- InAgO (Cmme): DFT-PBEsol (remark: doubtful: it includes the strain energy of another functional's geometry) formation energy from the elements -0.28 eV per atom
- Na2KS3 (Amm2): DFT-PBE formation energy from the elements -0.85 eV per atom
- WMoO6 (P4/n): RPBE (remark: doubtful: it includes the strain energy of another functional's geometry) formation energy from the elements -1.91 eV per atom
- ZrNb5C6 (C2/m): MACE-MPA-0 (machine-learned potential) formation energy from the elements -0.62 eV per atom
- orthorhombic SrF2: SevenNet-0 (machine-learned potential) formation energy from the elements -3.88 eV per atom; vs expt.: SrF2 (fluorite, Fm-3m): formation enthalpy -1217 kJ/mol
- L21 FeNi2Si: SevenNet-l3i5 (machine-learned potential) formation energy from the elements -0.32 eV per atom
- SnHfS4 (P3m1): PBE+D3(BJ) formation energy from the elements -1.11 eV per atom
- Ta2NbW2C5 (C2/m): DFT-PBEsol formation energy from the elements -0.34 eV per atom
- NaLaTi2O6 (P4/mmm): DFT-PBE (remark: doubtful: it includes the strain energy of another functional's geometry) formation energy from the elements -3.01 eV per atom
- ordered WS0.75Se1.25 (P3m1), P3m1-ordered, unlike-pair fraction 25%: PBE+D3(BJ) formation energy from the elements -0.69 eV per atom
- Ti2PtSe2Te4 (P3m1): DFT-PBEsol (remark: doubtful: it includes the strain energy of another functional's geometry) formation energy from the elements -0.68 eV per atom
- Li4Cd2CS2 (P4/mmm): DFT (LDA) (remark: doubtful: it includes the strain energy of another functional's geometry) formation energy from the elements -0.35 eV per atom
- WC-type TaN: AM05 (remark: doubtful: it includes the strain energy of another functional's geometry) formation energy from the elements -1.24 eV per atom; vs expt.: TaN (phase not stated): formation enthalpy -59 kcal/mol (298 K)
- Ti2HfTa2Si5 (R3m): PBE+SOC (remark: doubtful: it includes the strain energy of another functional's geometry) formation energy from the elements -0.31 eV per atom
- LiSrN (P4_2/mmc): DFT-PBEsol formation energy from the elements -0.79 eV per atom
- Mg6ZnSe7 (R-3m): DFT-PBEsol (remark: doubtful: it includes the strain energy of another functional's geometry) formation energy from the elements -1.13 eV per atom
- Mn3Co6In2Sb (P-3m1): DFT-r2SCAN (remark: doubtful: it includes the strain energy of another functional's geometry) formation energy from the elements -0.09 eV per atom
- SrCuSnO4 (I4mm): MACE-MPA-0 (machine-learned potential) formation energy from the elements -1.64 eV per atom
- Eu3Co3Sb4 (I-43d): PBE+U formation energy from the elements -0.34 eV per atom
- Cd2Mg2S3Se (P3m1): MACE-MPA-0 (machine-learned potential) formation energy from the elements -0.99 eV per atom
- rock-salt HfN: DFT-PBE formation energy from the elements -1.68 eV per atom; vs expt.: formation enthalpy -88.2 kcal/mol (B1, 298 K)
- ordered Ge0.25Si0.75 (P-4m2): PET-MAD-S 1.6 (machine-learned potential) formation energy from the elements 0.00 eV per atom
- WAs2 (I4/mmm): DFT (LDA) formation energy from the elements 0.18 eV per atom
- Sc2Cd3SnO8 (Cm): DFT-PBEsol formation energy from the elements -2.03 eV per atom